Calculated properties

[HSE06] MgCu4Sb2 (space group P4_2/mnm): calculated VBM–CBM gap = 0.0 eV
[r²SCAN] SrAl3 (space group Pmmn): PDOS(EF) of strontium 4d orbitals per eV per atom of Sr = 0.39, PDOS(EF) of aluminum 3p orbitals per eV per atom of Al = 0.24
[r²SCAN] Sc6BiAs2Se3 (space group C2/m): volume-normalized absorption cross section of a small nanosphere in water (400–700 nm) = 14 μm²/μm³, volume-normalized absorption cross section of a small nanosphere in water (700–1350 nm) = 13 μm²/μm³
[r²SCAN] Ag3GaAl2 (space group Pmmn): lightness (L*) = 88, CIE a* = -1, CIE b* = -2, C* value in CIELAB color space = 2
[HSE06] Tl2CuCdF6 (space group I4/mmm): calculated minimum vertical gap between the valence and conduction bands = 4.26 eV, calculated Eg (with SOC) = 4.25 eV
[r²SCAN] BaMg6Ag2 (space group P4/mmm): ρλ along the worst axis = 21.0 ×10⁻¹⁶ Ω m²
[r2SCAN+rVV10 shifted to the HSE06 gap] Na4PmTm3Te8 (space group R-3m): static refractive index n(0) = 2.62, high-frequency dielectric constant = 6.88, real refractive index (589 nm) = 2.96, long-wavelength Δn = 0.177, double refraction for 589 nm light = 0.324, threshold energy for direct absorption of 1 per micrometer = 2.77 eV
[HSE06] SnAsN (space group P2_1/c): calculated Eg (with SOC) = 0.00 eV
[r²SCAN] Zr2TiGa (space group P4/mmm): G = 47.0 GPa, Young's modulus E = 122 GPa, Poisson ratio (ν) = 0.30, density = 6.37 g/cm3, hydrostatic bulk modulus = 101 GPa, universal anisotropy index A^U = 0.83
[r²SCAN] CuFeAlSe4 (space group P4_122): average partial charge on copper by Bader partitioning = 0.48 e, average partial charge on iron by Bader partitioning = 0.93 e, average partial charge on aluminum by Bader partitioning = 2.23 e, average partial charge on selenium by Bader partitioning = -0.91 e
[r2SCAN+U shifted to the HSE06 gap] Sr3CoSb2O9 (space group C2/m): calculated absorption onset energy minus bandgap = 1.04 eV, threshold energy for direct absorption of 10 per micrometer = 4.27 eV, 589 nm absorption coefficient due to k-conserving transitions = 0.00 per μm, photovoltaic efficiency limit of a 0.5 μm film from direct optical transitions = 3.1 %
[r2SCAN+rVV10] Rb5HCl4 (space group Immm): average QTAIM atomic volume of Rb = 29.8 Å3, average QTAIM atomic volume of H = 25.6 Å3, average QTAIM atomic volume of Cl = 39.4 Å3
[r²SCAN] Ca2Rh4Sn3Ge (space group P-4m2): PDOS(EF) of calcium 3d orbitals per eV per atom of Ca = 0.35, PDOS(EF) of rhodium 4d orbitals per eV per atom of Rh = 0.45, PDOS(EF) of tin 5s orbitals per eV per atom of Sn = 0.046, PDOS(EF) of tin 5p orbitals per eV per atom of Sn = 0.40, PDOS(EF) of germanium 4s orbitals per eV per atom of Ge = 0.039, PDOS(EF) of germanium 4p orbitals per eV per atom of Ge = 0.56
[r²SCAN] Sr2Rh4ZnGe3 (space group P-4m2): imaginary dielectric function ε2 (interband only) at 3 eV = 8.9, imaginary dielectric function ε2 (interband only) at 5 eV = 4.7
[r2SCAN+rVV10] CeNdOsI (space group R3m): local magnetic moment on Ce excluding the Nd 4f moments = 0.20 Bohr magnetons, local magnetic moment on Os excluding the Nd 4f moments = -0.05 Bohr magnetons
[r²SCAN] Hf2Fe3Ge (space group P6_3/mmc): local magnetic moment on Hf = -0.50 Bohr magnetons, local magnetic moment on Fe = 2.18 Bohr magnetons